Simulation summary

Formula	Symmetry	Method	E$_{g}$^dir − E$_{g}$ (DD-r2SCANH) [eV]
ordered Cs$_{0.6}$Rb$_{0.4}$Br$_{0.4}$Cl$_{0.6}$	I4/mmm	DD-r2SCANH with spin-orbit coupling	0.00
La2MgBe2Si2O10	P21/c	DD-r2SCANH with spin-orbit coupling	0.12
Rb2Sr(O2)2	Ibam	DD-r2SCANH with spin-orbit coupling	0.23
layered perovskite MgK$_{2}$F$_{4}$	-	DD-r2SCANH	0.15
KMgH3	Pm-3m	DD-r2SCANH	2.36
RbClO4	I41/amd	DD-r2SCANH with spin-orbit coupling	0.00
LiNaSiO$_{3}$	Cc	DD-r2SCANH	0.23
RbLuO$_{4}$	I$\bar{4}$2d	DD-r2SCANH with spin-orbit coupling	0.02
NaClO$_{4}$·H$_{2}$O	C2/c	DD-r2SCANH	0.00
TaCl4	C2/m	DD-r2SCANH with spin-orbit coupling	0.03
TaRhHg$_{2}$O$_{6}$	R$\bar{3}$	DD-r2SCANH with spin-orbit coupling	1.03
BeSnB$_{2}$O$_{6}$	R$\bar{3}$	DD-r2SCANH with spin-orbit coupling	0.00
BaMgBO$_{3}$F	P$\bar{6}$c2	DD-r2SCANH with spin-orbit coupling	0.15
Cs3YF6	R-3	DD-r2SCANH with spin-orbit coupling	0.00
VTaCu$_{6}$S$_{8}$	F$\bar{4}$3m	DD-r2SCANH with spin-orbit coupling	0.20
AlB$_{4}$O$_{6}$N	P6$_{3}$mc	DD-r2SCANH	0.08
Tl2Hg3S4	C2/c	DD-r2SCANH with spin-orbit coupling	0.02
CuRbSe	P6$_{3}$/mmc	DD-r2SCANH with spin-orbit coupling	0.00
CuLa$_{3}$SiS$_{7}$	P6$_{3}$	DD-r2SCANH with spin-orbit coupling	0.14
ZnSO4	I-4	DD-r2SCANH with spin-orbit coupling	0.53
Pb2MgTeO6	R3	DD-r2SCANH with spin-orbit coupling	0.00
ordered NI$_{0.5}$Br$_{0.5}$O$_{3}$	P1	DD-r2SCANH with spin-orbit coupling	0.16
niobium oxytriiodide	C2	DD-r2SCANH with spin-orbit coupling	0.05
FrBHBr$_{3}$	Pnma	DD-r2SCANH with spin-orbit coupling	0.06